Simulation summary

MgHgSe2 in Pna21, (100) surface, 11.1 Å film by DFT-PBEsol → electron affinity 4.51 eV
ScTaO4 in #10, sheet, 3 layers by DFT (LDA) → electron affinity 4.82 eV
InGeS3, sheet by DFT-PBEsol → electron affinity 4.55 eV
KBa2BiO5 in Immm, (100) surface, 8.6 Å film by r²SCAN+rVV10 → electron affinity 2.44 eV